U-Rh-In compound URhIn (No. 189) by DFT-HSE06 → calculated band gap Eg 0.0 eV